DFT results

Q: What does HSE06 give for BaSrMo2O8 (space group P-3m1)?
A: The average volume per atom is 20.2 Å³ per atom.

Q: What does HSE06 give for monoclinic BeYbO2 (space group P2_1/c)?
A: The computed bandgap energy is 1.77 eV.